DFT results

At the DFT-PBE level, cubic AgSe (F-43m, cubic) (remark: doubtful: it includes the strain energy of another functional's geometry) shows an E<sub>f</sub> of 0.10 eV per atom. At the MACE-MPA-0 (machine-learned potential) level, monoclinic Al<sub>6</sub>SbP<sub>2</sub>As<sub>3</sub> (Cm, monoclinic) shows an E<sub>f</sub> of -0.46 eV per atom. At the DFT (LDA) level, GeSiO4 (C2221) (remark: doubtful: it includes the strain energy of another functional's geometry) shows an E<sub>f</sub> of -2.40 eV per atom. At the PBE+rVV10L level, orthorhombic TiMoSi (Ima2, orthorhombic) (remark: doubtful: it includes the strain energy of another functional's geometry) shows an E<sub>f</sub> of -0.57 eV per atom. At the DFT-PBEsol level, orthorhombic WGeSi (Cmcm, orthorhombic) shows an E<sub>f</sub> of -0.22 eV per atom. According to DFT-PBEsol, hexagonal WSiC<sub>2</sub> (P6<sub>3</sub>mc, hexagonal) has an E<sub>f</sub> of 0.33 eV per atom. According to PET-MAD-S 1.6 (machine-learned potential), monoclinic Pb<sub>2</sub>BiSbS<sub>6</sub> (C2/m, monoclinic) has an E<sub>f</sub> of -0.33 eV per atom. At the PBE+D3(BJ) level, an isolated sheet of monoclinic Hf<sub>2</sub>PS<sub>2</sub>Cl (Pm, monoclinic) (1 layer) shows an E<sub>f</sub> of -1.30 eV per atom. At the DFT-PBE level, tetragonal Mo<sub>3</sub>WGe<sub>4</sub>Si<sub>4</sub> (I4mm, tetragonal) (remark: doubtful: it includes the strain energy of another functional's geometry) shows an E<sub>f</sub> of -0.17 eV per atom. At the DFT (LDA) level, tetragonal Ti<sub>4</sub>NbRu<sub>5</sub> (P4/m, tetragonal) (remark: doubtful: it includes the strain energy of another functional's geometry) shows an E<sub>f</sub> of -0.66 eV per atom. At the PBE+D3(BJ) level, monoclinic ZrSnS<sub>4</sub> (P2/m, monoclinic) shows an E<sub>f</sub> of -1.04 eV per atom. At the PET-OMAD-S (machine-learned potential) level, Ge4SnSiN8 (Pm) shows an E<sub>f</sub> of -0.25 eV per atom.